With r²SCAN, we obtain for an O atom (bonded to 2 Ga and 1 Zn; 2.48 Å from the defect) at interstitial H (charge -1; as H on metal; nearest metals Ga at 1.6 Å, Ga at 2.1 Å, Ga at 2.5 Å, Ga at 3.0 Å and Ga at 3.7 Å) in amorphous GaZnO_x (Ga/Zn = 5/1) (remark: not checked against measurements; a learned potential made the glass; usually not the lowest form at this charge; includes a lasting rearrangement of the glass; without the cell's charged background, about 0.2 eV higher per unit of positive charge; with the core hole its sign may differ) a ΔEB(O 1s, initial state) with respect to the pristine-film O average of -0.50 eV and an initial-state O 1s core-level shift (CLS) from the same atom's binding energy in the pristine structure of 0.18 eV. Calculations on Ag on Pb's site in Pb2ZrTiO6 in R3m (on the 3a site with 9 O neighbours at a mean 2.77 Å) with r²SCAN with HSE06 band edges + a polaron self-interaction correction (remark: a charge may not be stable; such peaks were too low in GaN; this method missed its lab check on levels) yield an emission maximum assuming radiative electron capture by a center of charge 0 of 1.93 eV. With RPBE, we obtain for Co in P6_3/mmc ([0001] tensile test at a constant confining pressure of 8 GPa, other stresses relaxed, stress and strain measured from the hydrostatically compressed state) a Cauchy stress at 1% tensile strain of 3.72 GPa, a Cauchy stress at 2.5% tensile strain of 8.82 GPa, a Cauchy stress at 5% tensile strain of 16.2 GPa, a Cauchy stress at 7.5% tensile strain of 22.5 GPa and a Cauchy stress at 10% tensile strain of 27.6 GPa. Calculations on gaseous MnMe(CO)4 (name: tetracarbonyl(methyl)manganese) with G0W0@ωB97X-D3(BJ)//ωB97X-D3(BJ) (remark: not checked against measurements) yield a negative of the energy of occupied level 13 relative to vacuum, counted from the highest, degenerate levels grouped of 16.8 eV, a negative of the energy of occupied level 14 relative to vacuum, counted from the highest, degenerate levels grouped of 18.9 eV, a negative of the energy of occupied level 15 relative to vacuum, counted from the highest, degenerate levels grouped of 19.3 eV, a negative of the energy of occupied level 16 relative to vacuum, counted from the highest, degenerate levels grouped of 19.6 eV, a negative of the energy of occupied level 17 relative to vacuum, counted from the highest, degenerate levels grouped of 21.5 eV and a negative of the energy of occupied level 18 relative to vacuum, counted from the highest, degenerate levels grouped of 34.9 eV. Calculations on the point defect N_O in cubic La2O3 (under the most favourable growth conditions for the dopant, Δμ_N = -1.03 eV and Δμ_O = -4.79 eV relative to the elemental phases) with r²SCAN with HSE06 band edges (remark: an unsure finite-size correction; not checked against measurements) yield an E_form at the VBM (q = +5) of -4.82 eV. With HSE06, we obtain for Sc on Zn's site in zinc-blende ZnS in F-43m (in its lowest form at each charge) (remark: not checked against measurements) a relaxation volume of the defect with charge 0 of 11.9 Å3, a lower bound over defect orientations of the formation energy change per unit tensile biaxial strain in the (001) plane, defect charge 0 of -54 meV/%, a maximum dE_f/dε over defect orientations for biaxial tensile strain in the (001) plane, charge state 0 of -29 meV/%, a lowest slope of formation energy vs. tensile strain among defect orientations, uniaxial stress along [110], charge 0 of -28 meV/% and a highest slope of formation energy vs. tensile strain among defect orientations, uniaxial stress along [110], charge 0 of -15 meV/%. With LC-ωPBE-D3(BJ)/SMD//B3LYP-D4, we obtain for the aqueous cleavage of the Si-O bond of Si(OH)3-OSi(CH3)3 (a cluster model of a silylated oxide or low-k film) by water (helped by H3PO4) (3 further explicit waters, etchant at 1 mol/L, an alternative to the lowest path found, associative path) (remark: this method missed its lab check; a structure keeps a stray imaginary mode; the vibrations don't confirm a saddle) an effective activation Gibbs energy at 25 °C (maximum rise above the lowest preceding minimum, reactants included) of 83.6 kJ mol⁻¹. Calculations on Al on Hf's site next to Si on Hf's site in HfZrO4 in Pc (polar orthorhombic phase, Hf and Zr in alternate (001) planes, charge 0, spin 1/2, about C1 symmetry, nucleus: Hf with 7 O at 2.05 to 2.37 Å, 3.6 Å from the atom with the most spin) with HSE06 (remark: a lower, rearranged state exists; the isotropic part lacks core polarization) yield a ¹⁷⁷Hf principal hyperfine coupling constant (smallest in magnitude) of -5.78 MHz, a ¹⁷⁷Hf A-tensor eigenvalue of intermediate magnitude of -7.92 MHz and a hafnium-177 hyperfine interaction tensor eigenvalue farthest from zero of -7.94 MHz. With HISS, we obtain for an O vacancy in the interfacial region between Al2O3 and the In-terminated InP(001) substrate (0.1 Å into the amorphous Al2O3 from interface 1, the upper cation-terminated (001) face of InP against Al2O3) (remark: one site in one model; a metastable level in HSE06; includes a wider rearrangement of the stack; the same calculation in HSE06 missed its lab check) a Fermi level position above the InP VBM where the stable charge state changes between +1 and 0 of 0.39 eV. With PBEsol (partly with r²SCAN force constants) + T-matrix and Boltzmann transport, we obtain for the point defect Cr_i in 4H-SiC in P6_3mc (4H, defect charge +1, N_unpaired = 1, free carriers ignored, 1e20 cm^-3 defects) (remark: the same calculation in r2SCAN missed its lab check on dopants that give free carriers; the defect's scattering is probably a little low; leaves out scattering by the defect's spin or reorientation) an avg. phonon-defect scattering rate (ΔIFC only, f = 2 THz) of 0.041 ns⁻¹, an avg. phonon-defect scattering rate (ΔIFC only, f = 3 THz) of 0.24 ns⁻¹, an avg. phonon-defect scattering rate (ΔIFC only, f = 4 THz) of 0.84 ns⁻¹, an avg. phonon-defect scattering rate (ΔIFC only, f = 6 THz) of 7.4 ns⁻¹, an avg. phonon-defect scattering rate (ΔIFC only, f = 8 THz) of 84 ns⁻¹ and an avg. phonon-defect scattering rate (ΔIFC only, f = 12 THz) of 110 ns⁻¹. Calculations on O vacancy close to the Si(001)/Si4O5N2 interface (0.8 Å into the amorphous Si4O5N2 from interface 1, total charge 0, reaction: among the atoms of Si-Si + HF, a step that breaks F-H and forms Si-F and Si-H) with r²SCAN+rVV10 (remark: one path at one site in one model; a more direct path may be much lower; an end point may not be fully relaxed; may include a change elsewhere in the stack; more than one step, with one saddle converged; not checked against measurements) yield an energy at the top of the minimum-energy path relative to the unreacted neutral site and isolated HF of 0.25 eV. With r²SCAN, we obtain for a Va_Ge-F_O pair in α-quartz GeO2 (charge -1, atom: F with 1 Ge at 1.72 Å, part of the defect) a F Bader charge q (ground state) of -0.70 e.